{"formula": "ZrPtPd2", "sg": "P4/mmm", "xc": "DFT-HSE06", "heat of formation [eV atom⁻¹]": -1.08}
{"formula": "SrInF6", "sg": "Fm-3m", "xc": "DFT-r2SCAN", "heat of formation [eV atom⁻¹]": -2.79}